DFT results

We ran r2SCAN+rVV10 on a wurtzite GaN(0001) film sandwiched between N-terminated TiN(111) electrodes under short-circuit conditions (8 cation planes thick, rock-salt TiN strained to fit the film, abrupt single-domain model, planes counted from the interface that the polarization points away from) (remark: not checked against measurements; the electrode is strained by up to 6.6%; an electrode reconstructed) and found that its average cation Bader charge in cation layer 7 is 1.62 e and its average cation Bader charge in cation layer 8 is 1.63 e.
We ran r2SCAN+rVV10 on a wurtzite Al0.75Y0.25N(0001) film sandwiched between N-terminated NbN(111) electrodes under short-circuit conditions (8 cation planes thick, ordered alloy with zigzag chains of the rarer cation, rock-salt NbN strained to fit the film, abrupt single-domain model, planes counted from the interface that the polarization points away from) (remark: not checked against measurements; the electrode is strained by up to 7.4%; an electrode reconstructed) and found that its average cation Bader charge in cation layer 7 is 2.28 e and its average cation Bader charge in cation layer 8 is 2.28 e.
We ran r2SCAN+rVV10 on a RhAl(110)/Pca2_1-Hf0.5Zr0.5O2(001)/RhAl(110) heterostructure under short-circuit boundary conditions (8 cation planes thick, ordered alloy, CsCl-type RhAl strained to fit the film, abrupt single-domain model, polarization counted from cubic fluorite, polarized from bottom to top, with one O moved from the film's outermost layer into the electrode at the top interface, one per 79 Å², neutral cell, planes counted from the interface that the polarization points away from) (remark: not checked against measurements; an electrode reconstructed; the defect is spread over several sites) and found that its average cation Bader charge in cation layer 7 is 2.66 e and its average cation Bader charge in cation layer 8 is 2.35 e.
We ran r2SCAN+rVV10 on a shorted capacitor of tetragonal (P4mm) PbZr0.5Ti0.5O3 (001) between SrO-ended SrRuO3(001) electrodes (17 cation planes thick, ending in (Zr,Ti)O2, ordered alloy, cubic perovskite SrRuO3 strained to fit the film, abrupt single-domain model, planes counted from the interface that the polarization points away from) (remark: not checked against measurements) and found that its average cation Bader charge in cation layer 7 is 2.47 e, its average cation Bader charge in cation layer 8 is 1.41 e, its average cation Bader charge in cation layer 9 is 2.47 e, its average cation Bader charge in cation layer 10 is 1.41 e, its average cation Bader charge in cation layer 11 is 2.47 e and its average cation Bader charge in cation layer 12 is 1.41 e.